First-principles data

Sn$_{2}$Ti$_{2}$S$_{7}$Te [Pm], neutral S vacancy defect (site 7 of 7), 24-atom simulation cell / PBE+D3(BJ) / mean radial shift ⟨Δr⟩ of the defect's first neighbours (negative if inward): -0.039 Å / maximum host-atom displacement: 0.776 Å